* bare amorphous InGaZnO4, C atom (bonded to O and W, and to O of the surface) of intact adsorbed W(CO)6, coverage 0.86 per nm²: PBEsol ΔSCF on r2SCAN+rVV10 geometries (remark: its lab check passed, but had no case like this; one small patch, and a learned potential made the glass; a bond of the surface opens; less sure, as electrons probably drifted into a level that the hole pulls down) C 1s XPS peak position on a binding-energy scale zeroed at the adsorbate-free surface's vacuum level and calibrated with one measured line 293.55 eV
* Sc-Nb co-doped Pbcn Hf0.5Zr0.5O2 (12.5 cat.% Sc, 12.5 cat.% Nb), no applied stress, one SQS realization with cell contents Hf12Zr12Sc4Nb4O64: HSE06 on r2SCAN+rVV10 geometries (remark: not checked against measurements) calculated Eg (counting any defect levels) 5.1 eV
* clean (111) surface of iridium, C atom (bonded to O and 2 C, and to Ir of the surface; C-O 1.39 Å, C-C 1.49 to 1.53 Å, C-surface Ir 2.15 Å) of intact adsorbed hexafluoroacetylacetone (enol), at a coverage of 0.98/nm²: PBEsol ΔSCF on r2SCAN+rVV10 geometries (remark: not checked against measurements) core-level C 1s binding-energy shift (relative to C bonded to O and 2 C in gaseous Hhfac, 1.23, 1.43 and 1.54 Å from its heavy neighbours, after adding the adsorbate-free surface's work function) -3.19 eV
* Σ33 (441)[1-10] symmetric tilt grain boundary in fcc Rh: PBEsol + Landauer transport (remark: the same calculation in r2SCAN missed its lab check; a lower structure may exist; may depend on the cell's size) RA 0.407 fΩ m², mean electron reflection probability 48.2 %, Landauer conductance per unit cross-sectional area 1.186 ×10¹⁵ S/m²
* α-cristobalite SiO2(101) with a single-silanol density of 4.9 × 10^14 cm⁻², etch step F2(g) → F (near the surface, with no covalent bond to it) + F (on the site's own Si), with none of the surface's bonds parted, where F isn't free, but shares its unpaired electron with O, 2.1 Å away (the first reaction of F2 near the Si-O back bond of (*O)3SiF), lateral cell area of 1.63 nm²: transition-state theory on r2SCAN+rVV10 (remark: this method missed its lab check on barriers; a lower path may exist; a spin crossing wasn't calculated; another bond may react more easily) log10 of the rate per empty site in s⁻¹ for gas-phase reactant at 1 Torr crossing the barrier at 25 °C -14.4, log10 of the rate per empty site in s⁻¹ for gas-phase reactant at 1 Torr crossing the barrier at 250 °C -6.9, log10 of the rate per empty site in s⁻¹ for gas-phase reactant at 1 Torr crossing the barrier at 600 °C -2.7, log10 of the first-order rate constant in s⁻¹ for reaction of the adsorbed reactant at 25 °C -8.1, log10 of the first-order rate constant in s⁻¹ for reaction of the adsorbed reactant at 250 °C 0.5
* SiH2N(CH3)2(ads) → SiHN(CH3)2(ads) + H(ads) on the Mo(110) surface: RPBE//rev-vdW-DF2 (remark: not checked against measurements) ΔE of reaction with adsorbates at infinite separation -0.73 eV
* fluorinated β-Ga2O3 (010) surface with an F coverage of 11.6 nm⁻², reaction GaCl* + F* + SiCl4(g) → GaCl2* + SiFCl3(g) at a top Ga atom (originally bonded to 3 F and 2 O), lateral cell area of 1.37 nm²: rev-vdW-DF2//r2SCAN+rVV10 (remark: not checked against measurements; a state may be metastable; the surface is metastable, as it has a lower form) ΔE_rxn for the ligand-uptake step -0.53 eV
* Co(CH2CHCH2)(CO)3 adsorbate on the CoAl(110) slab with mixed Al–Co termination and a pre-existing adlayer of 6.3 CH3 units per nm², simulation cell of 1.6 nm² in the surface plane: r2SCAN+rVV10//rev-vdW-DF2 (remark: the same calculation in rev-vdW-DF2 missed its lab check on clean surfaces; the program warned about an electronic state; the slab's lower magnetic state isn't used; it binds differently on the clean surface) E_ads − E_ads(clean surface), positive if weaker 0.34 eV